{"compound": "aluminum (Al)", "space_group": "Fm3̄m", "system": "(111) cleavage through a layer of interstitial H, H coverage 4.84 atoms nm⁻² or 1 per 3 primitive 1×1 cells, no net cell charge, cleavage through a 2.30 Å interlayer gap", "method": "RPBE on rescaled r2SCAN geometries", "change in the relaxed work of separation per H atom (its segregation energy from the crystal to the new surface, negative if it embrittles) [eV]": -0.52, "relative change in the relaxed work of separation (from the pure crystal's) [%]": -25.9}
{"compound": "ruthenium (Ru)", "space_group": "P6₃/mmc", "system": "(0001) cleavage through a layer of interstitial H, hydrogen sheet concentration 15.79/nm², equivalent to 1 in each primitive planar cell, neutral supercell, split at an interlayer distance of 2.13 Å", "method": "r2SCAN+rVV10 on r2SCAN geometries", "change in the relaxed work of separation per H atom (its segregation energy from the crystal to the new surface, negative if it embrittles) [eV]": -0.89, "relative change in the relaxed work of separation (from the pure crystal's) [%]": -35.2}
{"compound": "copper (Cu)", "space_group": "Fm3̄m", "system": "(111) cleavage through a layer of interstitial H, H coverage 6.03 atoms nm⁻² or 1 per 3 primitive 1×1 cells, no net cell charge, cleavage through a 2.06 Å interlayer gap", "method": "PBEsol on rescaled r2SCAN geometries", "change in the relaxed work of separation per H atom (its segregation energy from the crystal to the new surface, negative if it embrittles) [eV]": -0.66, "relative change in the relaxed work of separation (from the pure crystal's) [%]": -19.6}